[DFT (PBE)] fluorite-type CoSi₂ (110) (Fm3̄m, cubic), t_film = 3.8 Å (remark: doubtful: it includes the strain energy of another functional's geometry): specific surface energy = 1.6 J/m²
[DFT (PBEsol)] rock-salt ZrN (Fm-3m), (001) surface, 9.1 Å film: specific surface energy = 1.7 J/m²